Computed values

monoclinic HfO2, complex formed by Hf-site Ti and a Hf-site vacancy (Ti_Hf–V_Hf) by PBE0 (remark: the host may rearrange around Ti_Hf–v_Hf(-2); Ti_Hf–v_Hf can rearrange into a lower defect; the host may rearrange around v_Hf(-2)) => E_b (energy released on pairing) for Ti_Hf^0 + V_Hf^2- ⇌ (Ti_Hf-V_Hf)^2- 0.63 eV